According to HISS, a Ga vacancy near the interface of Si3N4 on the polar faces of Al0.25Ga0.75N (3.2 Å into the Al0.25Ga0.75N from interface 1, the metal face, (0001), of Al0.25Ga0.75N against Si3N4) (remark: one site in one model; a metastable level in HSE06; the defect moves or rebonds away from this site; includes a wider rearrangement of the stack; a broken-symmetry spin state; the same calculation in HSE06 missed its lab check) has an Et − Ev (+2/+1), Al0.25Ga0.75N of 0.56 eV.